Simulation summary

TaPt (space group P4/mmm) was studied in DFT-PBEsol, where its volume per atom equals 16 A^3/atom.
Within DFT (r2SCAN), Ca2Mg10AlIn2Ga (space group C2) is found to have a volume per atom of 23 A^3/atom.
Zr₃RuLi₂ (space group #123) was studied in DFT-PBEsol, where its volume per atom equals 18 A^3/atom.
Ag₄Zn₅ (space group #139) was studied in DFT (r2SCAN), where its volume per atom equals 15 A^3/atom.
Within DFT-PBEsol, Ni₄Au₂Sn₇ (space group #12) is found to have a volume per atom of 19 A^3/atom.
Ba2UNiO6 (space group Fm-3m) was studied in PBEsol+U, where its volume per atom equals 14 A^3/atom.
Within DFT-PBEsol, Ti₂Ag₅ (space group #139) is found to have a volume per atom of 17 A^3/atom.
Mg₂MnCdS₂Te₂ (space group #8) was studied in DFT-PBEsol, where its volume per atom equals 27 A^3/atom.